Computed values

Formula  Case  Theory  Remark  Segregation energy at the most stable site, relative to a substitutional site in bulk Ir (negative = favorable segregation) [eV]
fcc Ir symmetric tilt Σ5 (210)/[001] GB with O solute  solute coverage of one atom per 0.83 nm²  RPBE  the same calculation in r2SCAN missed its lab check  -1.24